Computed values

At the rVV10 level, BN (space group Fmm2) (+2.4% uniaxial strain along [100], other dimensions held) shows a hole conductivity effective mass (directional harmonic mean) of 0.962 m_0, a strain energy per atom of 13.18 meV atom⁻¹ and a uniaxial stress (tension positive) of 19.30 GPa.

According to DFT (r2SCAN), diamond (C) (-3% biaxial strain in the (001) plane, other dimensions held) has a hole conductivity effective mass (directional harmonic mean) of 0.305 m_0. In experiments on unstrained C (diamond, Fd-3m), the hole mass is 1.1 m_e (300 K).

According to DFT (PBE), BaSrF$_{2}$Cl$_{2}$ (space group Imma) (-0.75% uniaxial strain along [001]) has a hole conductivity effective mass (directional harmonic mean) of 1.531 m_0, a strain energy per atom of 0.176 meV atom⁻¹ and a uniaxial stress (tension positive) of -0.261 GPa.

According to DFT (PBE), YTaO4 (space group P21) has a hole conductivity effective mass (directional harmonic mean) of 1.843 m_0.

At the DFT (PBE) level, cesium indium chloride (CsInCl$_{4}$) (space group P4$_{2}$/nmc) (at 2 GPa) (remark: doubtful) shows a hole conductivity effective mass (directional harmonic mean) of 1.416 m_0.

At the DFT (r2SCAN) level, silver copper oxide (AgCu$_{7}$O$_{4}$) (space group C2/m) (+4.5% biaxial strain in the (001) plane) shows a hole conductivity effective mass (directional harmonic mean) of 0.787 m_0.

According to DFT-LDA, hafnium zirconium titanium oxide (Hf$_{2}$ZrTiO$_{8}$) (space group Pmm2) has a hole conductivity effective mass (directional harmonic mean) of 2.775 m_0.

According to DFT (PBEsol), strontium tin sulfide (SrSnS$_{3}$) (space group Pnma) has a hole conductivity effective mass (directional harmonic mean) of 0.810 m_0.

According to r²SCAN+rVV10, AsBN$_{2}$ (space group R3m) has a hole conductivity effective mass (directional harmonic mean) of 1.394 m_0.

At the DFT (PBE) level, alpha-AlF$_{3}$ (space group R-3c) (at 6 GPa) (remark: doubtful) shows a hole conductivity effective mass (directional harmonic mean) of 4.429 m_0.

According to DFT (PBEsol), 6H-SiC (+1% biaxial strain in the (0001) plane) has a hole conductivity effective mass (directional harmonic mean) of 0.618 m_0, a strain energy per atom of 3.718 meV atom⁻¹ and a mean in-plane stress (negative in compression) of 5.719 GPa. Experimentally, unstrained SiC (6H, P63mc) has a hole mass of 1 m_e (single overall value).

At the WC level, trigonal Te (+2% biaxial strain in the (0001) plane) shows a hole conductivity effective mass (directional harmonic mean) of 0.164 m_0. When unstrained Te (P3121) is measured, the hole mass is 0.19 m_e.

At the PBE+D3 level, barium calcium magnesium phosphide (BaCaMg$_{4}$P$_{4}$) (space group P2/m) (+3% biaxial strain in the (100) plane) shows a hole conductivity effective mass (directional harmonic mean) of 0.320 m_0.

According to DFT-LDA, TiSiO$_{4}$ (space group Cmmm) has a hole conductivity effective mass (directional harmonic mean) of 1.751 m_0.

According to DFT (PBE), an isolated sheet of tungsten telluride (WTe$_{2}$) has a hole conductivity effective mass (directional harmonic mean) of 0.409 m_0.

According to PBE+D3, Cs$_{2}$BiSbO$_{4}$ (space group C2) (C2 order with 33% unlike pairs) (remark: doubtful) has a hole conductivity effective mass (directional harmonic mean) of 2.792 m_0.

At the DFT (PBE) level, MgZnO2 (space group R-3m) (+2.4% uniaxial strain along [0001]) shows a hole conductivity effective mass (directional harmonic mean) of 1.078 m_0, a strain energy per atom of 4.475 meV atom⁻¹ and a uniaxial stress (tension positive) of 6.348 GPa.

According to DFT (PBEsol), gallium aluminum nitride (Ga$_{2}$AlN$_{3}$) (space group Imm2) has a hole conductivity effective mass (directional harmonic mean) of 0.466 m_0.

At the GFN1-xTB (tight binding) level, ZrSi$_{5}$N$_{8}$ (space group R-3m) shows a hole conductivity effective mass (directional harmonic mean) of 0.995 m_0, a polycrystalline shear modulus in the Voigt-Reuss-Hill approximation of 148.4 GPa, a Hill-averaged Young's modulus of 365.6 GPa, a second-order elastic constant C$_{11}$ of 426.5 GPa and a second-order elastic constant C$_{12}$ of 98.68 GPa.

At the DFT (r2SCAN) level, yttrium scandium aluminum nitride (YSc$_{2}$Al$_{3}$N$_{6}$) (space group C2/m) (-1% biaxial strain in the (001) plane) shows a hole conductivity effective mass (directional harmonic mean) of 0.464 m_0.

At the DFT (r2SCAN) level, scandium indium nitride (Sc$_{3}$InN$_{4}$) (space group P2$_{1}$/m) (+1.5% uniaxial strain along [100], other dimensions held) shows a hole conductivity effective mass (directional harmonic mean) of 0.644 m_0, a strain energy per atom of 2.938 meV atom⁻¹ and a uniaxial stress (tension positive) of 5.735 GPa.

At the DFT (PBEsol) level, hafnium zirconium sulfide (HfZrS$_{4}$) (space group P-3m1) (-1.5% uniaxial strain along [1-100]) shows a hole conductivity effective mass (directional harmonic mean) of 0.609 m_0.

At the DFT (PBEsol) level, calcium bismuth hydride (Ca$_{2}$BiH) (space group P-6m2) (at 6 GPa) shows a hole conductivity effective mass (directional harmonic mean) of 0.871 m_0.

At the DFT (PBE) level, an isolated sheet of silver bismuth chloride (AgBiCl$_{4}$) (remark: doubtful) shows a hole conductivity effective mass (directional harmonic mean) of 1.651 m_0.